## NaTaN2 (sodium tantalum nitride) (R-3m, #166)
r²SCAN+rVV10 results
theoretical density: 8.18 g/cm^3
formation energy ΔEcp relative to the most competing phases: -174 meV per atom
cohesion energy: 5.93 eV atom⁻¹

## HfAg3 (P4/nmm)
r²SCAN+D4 results
volume per atom: 18.4 Å3/atom

## Tl2Te3O7 (P-1)
HSE results
volume per atom: 19.7 Å3/atom

## Na-Cd compound Na13Cd3 (Amm2, #38), (111) slab
r²SCAN+rVV10 results
surface energy γ: 0.32 J/m²